Calculated properties

[transition-state theory on RPBE//r2SCAN+rVV10] amorphous SiO2 with 4.1 F per nm², etch step (*O)SiF3 + FNO(g) → *ONO + SiF4(g) (FNO breaking the last Si-O back bond; once the site has reacted with 1 HF), at the Si that starts bonded to F at 1.56, F at 1.57, F at 1.57 and O at 1.61 Å, whose 1.61 Å bond breaks, 1.45 nm² cell (remark: r2SCAN+rVV10 missed its lab check on barriers; a lower path may exist; one patch of a glass that a learned potential made; one site of one small amorphous model; the surface is metastable, as it has a lower form): log₁₀ of the barrier-crossing rate (s⁻¹ per free site) from the gas phase at 25 °C and 1 Torr = -21.0, log₁₀ of the barrier-crossing rate (s⁻¹ per free site) from the gas phase at 250 °C and 1 Torr = -11.8, log₁₀ of the barrier-crossing rate (s⁻¹ per free site) from the gas phase at 600 °C and 1 Torr = -6.7
[transition-state theory on r2SCAN+rVV10] (110) surface of silicon with every outermost atom terminated by a single hydrogen atom, etch step (*Si)(*SiH)SiCl2 + HCl(g) → (*SiH)SiCl3 + *SiH (HCl breaking the Si-Si back bond; once the site has reacted with 1 HCl), 1.25 nm² slab model (remark: this method missed its lab check on barriers): log₁₀ of the barrier-crossing rate (s⁻¹ per free site) from the gas phase at 25 °C and 1 Torr = -20.8, log₁₀ of the barrier-crossing rate (s⁻¹ per free site) from the gas phase at 250 °C and 1 Torr = -10.6, log₁₀ of the barrier-crossing rate (s⁻¹ per free site) from the gas phase at 600 °C and 1 Torr = -5.1, log₁₀ of the surface reaction rate constant k (s⁻¹) from the adsorbed state at 25 °C = -15.5, log₁₀ of the surface reaction rate constant k (s⁻¹) from the adsorbed state at 250 °C = -3.8